Compound  System  Theory  Remark  Highest harmonic LVM wavenumber of the defect in a rigid host [cm-1]  Atoms-in-molecules (AIM) charge on that chlorine atom [e]
interstitial Cl in loosely packed, low-density amorphous InGaZnO₄ (4.75 g/cm³)  charge -1, as a chloride ion, with Cl bonded to Zn at 2.25 Å, Zn at 2.67 Å  r²SCAN  a learned potential made the glass  242  -0.67